We ran BEEF-vdW on orthorhombic GeS (Pnma) (+3% shear strain between [010] and [100]) and found that its energy relative to the unstrained cell is 0.811 meV/atom and its shear stress is 0.368 GPa.
When Cd5ZnSSe5 (R3) (+0.5% biaxial strain in the (0001) plane) is calculated with Stillinger-Weber (force field), the energy relative to the unstrained cell is 0.482 meV/atom and the mean in-plane stress, positive in tension is 0.586 GPa.
When MnAgO₂ (C2/m, monoclinic) (biaxially strained by +2% in the (100) plane) is calculated with PET-OMat-S (machine-learned potential) (remark: not the ground state), the energy relative to the unstrained cell is 6.644 meV/atom and the mean in-plane stress, positive in tension is 4.199 GPa.
We ran PET-MAD-S 1.6+D3(BJ) (machine-learned potential) on SnGe (Imm2, orthorhombic) (sheared by +2.25% between the [010] and [100] axes) and found that its energy relative to the unstrained cell is 0.899 meV/atom and its shear stress is 0.493 GPa.